First-principles data

compound; space group; case; functional; remark; highest phonon wavenumber at q = 0 (without LO–TO splitting) [1/cm]
ZrCoZn; Imma; -; PET-OMat-S (machine-learned potential); without LO-TO splitting; 308
Ti4Ni4In2BiSb; I-4, no. 82; -1.5% (001) biaxial strain; DFT (PBEsol); without LO-TO splitting; 278
LiMgBi; R-3m, no. 166; -; PET-OMat-S (machine-learned potential); without LO-TO splitting; 276
YZrCu; P4/nmm, no. 129; -; DFT (PBEsol); without LO-TO splitting; 215
RbYS2; P63/mmc; -; SOGGA; without LO-TO splitting; 309
AuCd-type NbPt; -; uniaxial strain ε = -0.8% along [001]; DFT (PBEsol); without LO-TO splitting; 219
CaBi2O6; P-31m, no. 162; +1% (0001) biaxial strain; hybrid DFT (HSE06); without LO-TO splitting; 593
SbTe5; P2/m, no. 10; +1% (001) biaxial strain; hybrid DFT (HSE06); without LO-TO splitting; 155